First-principles data

AlPtCr (P63/mmc) / LAK (remark: not the ground state) / density of electronic states g(E) within roughly 0.2 eV on either side of the Fermi level: 0.604 states/eV per atom / spin polarization near the Fermi level: 31.85 % / largest local spin magnetic moment μ_spin: 3.430 μB